DFT results

GaVO4 in Cmcm by r2SCAN+rVV10 => magnetic moment 0.00 μB per atom
Mo2SeCl2 in Cmcm by r2SCAN+rVV10 => magnetic moment 0.00 μB per atom